{"compound": "Na2BaCuF8", "space_group": "#2", "method": "r²SCAN", "electron effective mass m* [mₑ]": 11.00}
{"compound": "LaAgTeSe", "space_group": "#14", "method": "r2SCAN+rVV10", "average Bader charge of Ag [e]": 0.09, "average Bader charge of La [e]": 1.80, "average Bader charge of Te [e]": -0.76, "average Bader charge of Se [e]": -1.12}